Computed values

At the r2SCAN level, TiMgSiO5 (No. 1) shows an energy offset between the first and second valence bands of 0.03 eV.